First-principles data

Within r2SCAN, Ru substituting for Si in Mg2SiO4 in Cmc21 (1 in 6) (remark: doubtful: two programs disagree under PBEsol) is found to have a largest local spin magnetic moment μ_spin of 1.212 μB.
Within r2SCAN, the (10-11) MgSnP surface in R-3m (7.6 Å film) is found to have a surface formation energy of 0.67 J/m2.
Within HSE06, neutral Va(In) (next to 12 Cu, 1 In and 3 Sn) in Cu8In3Sn in Cm (36-atom cell, from the pure elements) (remark: doubtful: it includes the strain energy of another functional's geometry) is found to have a formation energy of 0.64 eV.
Au7InSn2Sb2 in Fmmm was studied in r2SCAN+SOC, where its density of states within about 0.4 eV of the Fermi energy equals 0.415 states/eV per atom.
Nb(W) in HfWTi2O8 in P-4m2 (1 in 4) was studied in r2SCAN (remark: doubtful), where its ΔE_sub equals -3.04 eV.
Within PBEsol, Sc(Y) in YZr4Ru5 in P4/mmm (1 in 4) is found to have a density of states within about 0.4 eV of the Fermi energy of 0.330 states/eV per atom.
Within PBEsol, the (100) YMoN3 surface in Ama2 (3.7 Å film) is found to have a surface formation energy of 1.13 J/m2.
Within AM05, a (001) film of In6GaBi2 (about 8 Å thick (on the ordered crystal's own axes), with Mg for the outermost In) is found to have a work function of 3.23 eV.
Within mTASK, Au(Mg) in magnesium monoxide (MgO) (1 in 16) is found to have a total magnetic moment per cell of 1.001 μB and a largest local spin magnetic moment μ_spin of 0.519 μB.
The (010) facet of scandium orthovanadate (ScVO4) in P2/c (5.2 Å film) was studied in PBEsol, where its VBM depth below vacuum equals 7.76 eV.
Cr(Mo) in Ta3W3Mo in R3m (1 in 4) was studied in HSEsol, where its density of states within about 0.4 eV of the Fermi energy equals 0.511 states/eV per atom.
the (010) RhPd5 surface in Cmmm (5.8 Å film) was studied in HSE06, where its calculated band gap equals 0.00 eV.
Within LDA, Hf2AlGa5 in Cmmm is found to have a density of states within about 0.4 eV of the Fermi energy of 0.307 states/eV per atom.
The (110) surface of CaYPt2 in P4/mmm (9.8 Å film) was studied in r2SCAN, where its density of states within about 0.2 eV of the Fermi energy equals 0.499 states/eV per atom.
Within r2SCAN+D3(BJ), a sheet of Hf2SnSSe5 in Cm (2 layers) is found to have a calculated band gap of 0.52 eV.
Within HSE06, the (110) facet of lithium cadmium borate (LiCdBO3) in P-1 (4.4 Å film) is found to have a mean nearest-neighbour distance of 1.589 Å, a z_max − z_min of the slab's atomic positions of 3.510 Å and a closest atom–atom distance of 1.353 Å.
Within SG4, Sb(Sc) (15-fold site) in Sc5Si3 in P63/mcm (1 in 20) is found to have a density of states within about 0.4 eV of the Fermi energy of 0.684 states/eV per atom.
Within r2SCAN, neutral Cr(Al) (next to 8 Al, 2 Cr and 2 Ti) in TiCrAl6 in P4/mmm (32-atom cell) is found to have a density of states within about 0.4 eV of the Fermi energy of 0.433 states/eV per atom, a DOS spin polarization near EF of -13.61 %, a total magnetic moment per cell of 11.32 μB and a largest local spin magnetic moment μ_spin of 2.854 μB.
Sc substituting for Pd in L12 FePd3 in Pm-3m (1 in 24) was studied in r2SCAN, where its density of states within about 0.4 eV of the Fermi energy equals 0.721 states/eV per atom, its DOS spin polarization near EF equals -49.40 %, its total magnetic moment per cell equals 33.68 μB and its largest local spin magnetic moment μ_spin equals 3.494 μB.
the (110) Rb2VF2Cl4 surface in C2/m (5.6 Å film) was studied in PBEsol, where its surface formation energy equals 0.07 J/m2.
Within rev-vdW-DF2, a sheet of Hf4ZrSe10 in C2/m (1 layer) is found to have an E_form of -1.27 eV per atom.
Within HSE06, Sn(Al) in aluminate sodalite Sr4Al6O12S (1 in 12) is found to have a calculated largest Eg near the Fermi energy of 2.703 eV, a calculated energy separation between the highest filled and lowest empty states of 0.855 eV, a total magnetic moment per cell of 1 μB and a largest local spin magnetic moment μ_spin of 0.132 μB.
Sc2HfZr5N8 in I4/mmm was studied in PET-OMat-S (machine-learned potential), where its V/N equals 11.9 A^3/atom.
Within r2SCAN, Cs2KIrF6 in Fm-3m is found to have an electron effective mass m* of 1.83 m_e.
Zr4In2N in I41/amd was studied in SevenNet-l3i5 (machine-learned potential), where its second-order elastic constant C44 equals 35.39 GPa, its Poisson's ratio (Voigt–Reuss–Hill average) equals 0.354, its polycrystalline longitudinal elastic wave velocity vl equals 4.707 km s⁻¹, its polycrystalline shear wave velocity equals 2.239 km s⁻¹ and its ΘD (elastic) equals 278.3 K.
Neutral Va(Ga) (site 3 of 3) in Ga6PAs5 in P-4m2 (24-atom cell, from the pure elements) was studied in HSE06 (remark: doubtful: it includes the strain energy of another functional's geometry), where its formation energy equals 4.64 eV.
Within optPBE-vdW, a (001) film of Sc5Bi4Se (about 15 Å thick (on the ordered crystal's own axes), with As for the outermost Bi) is found to have a density of states within about 0.2 eV of the Fermi energy of 0.363 states/eV per atom.
Within HSE06+D3(BJ), a sheet of NbFeSe2 in P21/c (2 layers) is found to have a density of states within about 0.2 eV of the Fermi energy of 0.092 states/eV per atom, a DOS spin polarization near EF of 5.61 % and a largest local spin magnetic moment μ_spin of 2.908 μB.
Ca2FePbO6 in P21/c was studied in r2SCANh (remark: not the ground state), where its calculated largest Eg near the Fermi energy equals 1.197 eV, its calculated energy separation between the highest filled and lowest empty states equals 1.197 eV and its largest local spin magnetic moment μ_spin equals 3.488 μB.
Within HSE06, the (001) CeAgSi2 surface in Cmcm (6.2 Å film) is found to have a calculated band gap of 0.00 eV.
Ge(Bi) (site 1 of 2) in BiAs2S4 in P1 (1 in 4) was studied in HSE06, where its calculated energy separation between the highest filled and lowest empty states equals 0.714 eV, its total magnetic moment per cell equals 1 μB and its largest local spin magnetic moment μ_spin equals 0.193 μB.
A (110) film of CaLaS2 (about 12 Å thick ({100} on the underlying cubic axes)) was studied in MS0, where its density of states within about 0.2 eV of the Fermi energy equals 0.325 states/eV per atom.